DFT results

## ($\bar{1}$11) facet of monoclinic HfO$_2$ with an added HCl loading of 3.1 per nm² on the formerly bare surface, recoil ejection of HfCl from the surface, 25.35 eV kick of the HfCl group as a whole away from the surface along its normal, attached through 5 Hf-O bonds, Hf 2.47 Å below the topmost atom, 1.31 nm² cell at 0 K, one trajectory, fragment = kicked atoms with any co-departing ligands, minus dropped ones
r2SCAN molecular dynamics results
magnetic moment within the departing fragment's atomic spheres (at 11.8 fs): 0.00 μB
magnetic moment within the departing fragment's atomic spheres (at 22.3 fs): 0.00 μB
magnetic moment within the departing fragment's atomic spheres (at 34.3 fs): 0.00 μB
magnetic moment within the departing fragment's atomic spheres (at 47.8 fs): 0.00 μB
magnetic moment within the departing fragment's atomic spheres (at 62.8 fs): 0.00 μB
magnetic moment within the departing fragment's atomic spheres (at 80.8 fs): 0.00 μB